Computed values

According to DFT (PBEsol), CuAg3Co3Ir (space group No. 115) has an enthalpy of formation of 0.4 eV per atom.
According to PBEsol+D3, C2H3HgClN (space group No. 11) (remark: doubtful: it includes the strain energy of another functional's geometry) has an enthalpy of formation of 0.0 eV per atom.
According to MACE-MPA-0 (machine-learned potential), Ga2AgCo4Fe (space group No. 123) has an enthalpy of formation of 0.0 eV per atom.
According to r2SCAN meta-GGA, Ga5Ba5Si (space group No. 187) has an enthalpy of formation of -0.5 eV per atom.
At the LAK level, Mg2CdSe2Te (space group Cmc21) (remark: doubtful: it includes the strain energy of another functional's geometry) shows an enthalpy of formation of -1.1 eV per atom.
At the DFT (PBEsol) level, HfVS4 (space group No. 82) shows an enthalpy of formation of -0.8 eV per atom.
According to HSE06 hybrid DFT, Mo3Co2NiSi3 (space group P3m1) has an enthalpy of formation of 0.2 eV per atom.
At the HSE06 hybrid DFT level, BaCaSn2O6 (space group R32) shows an enthalpy of formation of -2.3 eV per atom.
According to DFT (PBEsol), Mn2HgMgTe4 (space group No. 160) (remark: not the ground state) has an enthalpy of formation of -0.2 eV per atom.
According to DFT (PBEsol), GaMg2 (space group No. 12) has an enthalpy of formation of -0.1 eV per atom. Experimentally, GaMg2 (P-62c) has a formation enthalpy of -35.1 kJ/mol (referred to solid Mg and solid Ga).
According to MS2, ordered CdSe0.6Te0.4 (space group No. 166) (remark: doubtful: it includes the strain energy of another functional's geometry) has an enthalpy of formation of -0.4 eV per atom.
At the LAK level, WHfS4 (space group No. 12) (remark: doubtful: it includes the strain energy of another functional's geometry) shows an enthalpy of formation of -1.1 eV per atom.
At the DFT (PBEsol) level, SnHgCuLiTe4 (space group No. 82) shows an enthalpy of formation of -0.3 eV per atom.
According to vdW-DF2, Cu5Ag2 (space group No. 15) (remark: doubtful: it includes the strain energy of another functional's geometry) has an enthalpy of formation of 0.2 eV per atom.
According to HSE06 hybrid DFT, AlRhIrMg (space group No. 216) (remark: doubtful: it includes the strain energy of another functional's geometry) has an enthalpy of formation of -1.0 eV per atom.
At the DFT (PBEsol) level, Ga2Zn4N (space group No. 141) shows an enthalpy of formation of 0.2 eV per atom.
According to HSE06 hybrid DFT, MgV2S4 (space group Pnnm) has an enthalpy of formation of -1.2 eV per atom.
According to rSCAN, zinc-blende cobalt mononitride (remark: doubtful: it includes the strain energy of another functional's geometry) has an enthalpy of formation of 0.1 eV per atom.
At the SCAN level, Cu2Pd6B (space group No. 225) (remark: doubtful: it includes the strain energy of another functional's geometry) shows an enthalpy of formation of -0.2 eV per atom.
According to optB86b-vdW, Tl3RuY3Ge2 (space group No. 189) (remark: doubtful: it includes the strain energy of another functional's geometry) has an enthalpy of formation of -0.4 eV per atom.
According to PET-OMat-S (machine-learned potential), Be2GeSiBi4 (space group I-4) has an enthalpy of formation of 0.3 eV per atom.
According to BEEF-vdW, TiGa12 (space group Im-3) has an enthalpy of formation of -0.1 eV per atom.
According to LAK, GaNiCuTi (space group No. 216) has an enthalpy of formation of -0.4 eV per atom.
At the r2SCAN meta-GGA level, AgRuTaO6 (space group No. 149) shows an enthalpy of formation of -1.6 eV per atom.